formula; functional; result
Au3Cu on CdS(000-1); r2SCAN; interface energy 0.63 J/m²
Ti2Pd in contact with β-Ga2O3(010); r2SCAN; interface energy -1.27 J/m²
Au2Pb on AlGaN2(10-10); r2SCAN; interface energy 1.50 J/m²
ErSi in contact with O-terminated diamond(001); r2SCAN; interface energy -3.98 J/m²
Hf in contact with InP(001); r2SCAN; interface energy -1.25 J/m²
TiSi2 in contact with Si(111), with segregated Er; r2SCAN; interface energy 0.95 J/m²
Ni2In3 on α-Ga2O3(0001); r2SCAN; interface energy 1.32 J/m²
TiNi on AlGaN2(000-1); r2SCAN; interface energy -0.64 J/m²
Zr2Pd in contact with c-BN(001); r2SCAN; interface energy 2.50 J/m²
YC2 in contact with β-Ga2O3(100); r2SCAN; interface energy -1.43 J/m²
PdGe in contact with Si(001); r2SCAN; interface energy 0.53 J/m²
Mo2B in contact with GaN(10-10); r2SCAN; interface energy 2.11 J/m²
Ca5Si3 in contact with Si(001), with segregated C; r2SCAN; interface energy 0.56 J/m²
Er3Si5 in contact with Si(111), with segregated As; r2SCAN; interface energy 0.26 J/m²
Sc2Sb in contact with 3C-SiC(110); r2SCAN; interface energy 1.11 J/m²
Cr in contact with Si(110); r2SCAN; interface energy 0.90 J/m²
Cu/Re interface; r2SCAN; "interface energy 1.155 J/m²; work of separation 3.167 J/m²"
TiIr in contact with c-BN(001); r2SCAN; interface energy 2.82 J/m²
Hf2Si on Si(111), with segregated C; r2SCAN; interface energy 0.96 J/m²
VPd2 in contact with GaN(0001); r2SCAN; interface energy 1.51 J/m²
Au in contact with Ga2AsP(110); r2SCAN; interface energy 0.63 J/m²
PtAl2 in contact with AlGaAs2(001); r2SCAN; interface energy 0.88 J/m²
Dy in contact with β-Ga2O3(001); r2SCAN; interface energy -5.22 J/m²
AuSn in contact with AlGaN2(0001); r2SCAN; interface energy 1.17 J/m²